| crystal | system | theory | remark | minimum segregation energy over all sites, relative to a substitutional site in bulk HfO2 (negative if bound) [eV] |
|---|---|---|---|---|
| N substituting for O at the (-111) twin boundary in monoclinic HfO2 | charge -1, one solute atom per 1.32 nm² | DFT (r2SCAN) | not checked against measurements; no finite-size charge correction; the two grains differ in potential | -0.16 |